DFT results

| formula | case | method | remark | Bader charge of the attacked Ge [e] | Bader charge of the leaving Ge [e] |
|---|---|---|---|---|---|
| amorphous GeSe | reaction Ge-Ge + HF → Ge-F + H-Ge of one molecule with one Ge-Ge bond, at one 2.53 Å bond picked as typical, with the attacked Ge bonded to 2 Se and 2 Ge, and the leaving Ge to 2 Se and 2 Ge at angles of 95°, 108° and 139° to the bond, before the molecule comes | r2SCAN+rVV10 | a learned potential made the glass | 0.52 | 0.51 |